Formula; Symmetry; Case; Theory; Remark; Only stable charge [e]
cubic ordered Ga0.75Al0.25P; P-43m; Gd(Ga) defect, alloy with an ordered atomic arrangement; DD-RSH-CAM; -; 0.00
In3AlAs4; P-43m; Sc on Al's site, an ordered alloy; r²SCAN+rVV10 with HSE06 band edges; -; 0.00
zinc-blende InSb; F-43m; interstitial Pt; DD-RSH-CAM; "a lower state may be missing; a further charge may be stable; this method missed its lab check"; 0.00
triclinic ordered GeSe0.75S0.25; P-1; Ba(Ge) defect, ordered alloy, 2i site coordinated by 1 S and 2 Se, mean distance 2.53 Å; HSE; -; 0.00
tetragonal ordered Ga0.5Al0.5Sb; P-4m2; B(Ga) defect, alloy with an ordered atomic arrangement; r²SCAN+rVV10 with HSE06 band edges; -; 0.00
tetragonal ordered AlSb0.5As0.5; P-4m2; P(Sb) defect, alloy with an ordered atomic arrangement; HSE; -; 0.00
hexagonal CdS; -; Ba(Cd) defect; r²SCAN+rVV10 with HSE06 band edges; a further charge may be stable; 0.00
cubic ordered Ga0.875Al0.125As; F-43m; In(Ga) defect, ordered alloy, 24g site, 4 As neighbours at a mean 2.46 Å; r²SCAN with HSE06 band edges; -; 0.00